DFT results

Task: estimate the r2SCAN+D3(BJ) result for a freestanding sheet of ScTeSe4 [C2/m] (1-layer-thick film).
Answer: workfunction 6.12 eV

Task: estimate the HSE03+SOC result for a freestanding sheet of TaTe2 (tantalum ditelluride) [R3m] (2-layer).
Answer: workfunction 5.00 eV

Q: What does WC give for a slab model of the (001) surface of Au6Cu5In (around 13 Å thick, {110} surface in the parent cubic setting, substitutional Ni on the outermost Au sites)?
A: The workfunction is 4.60 eV.

Q: What does DFT (PBEsol) give for an YTi2Al4(100) slab [I4/mmm] (film 3.4 angstroms in thickness)?
A: The workfunction is 4.48 eV.

Task: estimate the rev-vdW-DF2 result for a freestanding sheet of tolbachite (copper(II) chloride) [C2/m] (3-layer).
Answer: workfunction 6.72 eV

Q: What does DFT (PBEsol) give for a BaPd2Au(10-10) slab [R-3m] (film 4.0 angstroms in thickness)?
A: The workfunction is 3.38 eV.

Task: estimate the DFT-LDA result for the (100) surface of ScGa [Cmcm] (11.9 Å film).
Answer: workfunction 3.70 eV

Task: estimate the DFT (r2SCAN) result for the (110) surface of CrIrGa2 [Fm-3m] (6.4 Å film).
Answer: workfunction 4.83 eV

Q: What does r2SCAN+SOC give for a HfTiNbSn(110) slab [P4mm] (film 12.3 angstroms in thickness)?
A: The workfunction is 4.42 eV.

Q: What does DFT (r2SCAN) give for a RhPt8Al2(100) slab [C2/m] (film 13.3 angstroms in thickness)?
A: The workfunction is 4.93 eV.

Q: What does DFT (PBEsol) give for a Zr4NbGa3(101) slab [I4/mcm] (film 7.0 angstroms in thickness)?
A: The workfunction is 3.79 eV.

Q: What does DFT (PBEsol) give for a PdNiSn4(101) slab [P4/mmm] (film 11.0 angstroms in thickness)?
A: The workfunction is 4.27 eV.

Q: What does PBEsol+SOC give for a Co2Pd2Ni5(100) slab [C2/m] (film 5.1 angstroms in thickness)?
A: The workfunction is 4.51 eV.

Task: estimate the DFT (PBEsol) result for a Mn2Co2SiGe(11-20) slab [P-6m2] (film 7.9 angstroms in thickness).
Answer: workfunction 4.81 eV

Task: estimate the DFT (r2SCAN) result for a CrPd8(100) slab [I4/mmm] (film 8.2 angstroms in thickness) (remark: not the ground state).
Answer: workfunction 4.68 eV

Task: estimate the HSE03+SOC result for a W2GeSi3(100) slab [P21/m] (film 9.1 angstroms in thickness).
Answer: workfunction 4.56 eV

Q: What does HISS give for a (110) film of PdAuIn2 (about 12 Å thick, with Sb for the outermost In) (remark: doubtful)?
A: The workfunction is 4.36 eV.

Task: estimate the DFT (PBEsol) result for the (11-20) surface of Au2AgCuIn [R3m] (8.9 Å film).
Answer: workfunction 4.42 eV

Task: estimate the DFT (PBEsol) result for the (100) surface of Ru3Ir [Imm2] (4.1 Å film).
Answer: workfunction 4.71 eV

Q: What does DFT-LDA give for a V4Cr5(110) slab [I4/mmm] (film 6.1 angstroms in thickness)?
A: The workfunction is 5.15 eV.

Q: What does BLYP give for the (100) surface of Mg2Si [P4/nmm] (4.1 Å film)?
A: The workfunction is 2.33 eV.

Q: What does HISS give for a Ca2ZnGa6(110) slab [C2/m] (film 5.0 angstroms in thickness)?
A: The workfunction is 2.79 eV.

Task: estimate the MS-B86bl result for a RhNiCu2(11-20) slab [R-3m] (film 7.7 angstroms in thickness).
Answer: workfunction 4.23 eV

Q: What does vdW-DF-cx give for a slab model of the (0001) surface of Mg4IrCu2 (with a thickness of about 14 Å, orientation given in the ordered crystal's own axes)?
A: The workfunction is 3.46 eV.